{"compound": "hafnium indium carbide MAX phase", "space_group": "#194", "method": "PBEsol", "ρ_max/ρ_min over crystal directions": 4.93, "ρph(300 K) along the most conductive axis [μΩ cm]": 8.99, "line resistivity at 8 nm linewidth and 300 K (square cross-section) [μΩ cm]": 18.7, "electron mean free time in the Drude model at 300 K [fs]": 24.2, "ħω_p (PBEsol) [eV]": 4.06, "ρph(77 K) from Ziman's resistivity formula [μΩ cm]": 1.90}